Simulation summary

monoclinic HfO2, calcium-on-hafnium substitution adjacent to a sulfur-on-oxygen substitution (CaHf–SO), charge -2, on the O site with 3 Hf at 2.04 to 2.14 Å, atom: S with 4 Hf at 2.37 to 3.13 Å, 8 O at 2.66 to 3.04 Å and 1 Ca at 2.70 Å, part of the defect by r2SCAN -> net Bader charge on S in the ground state -1.16 e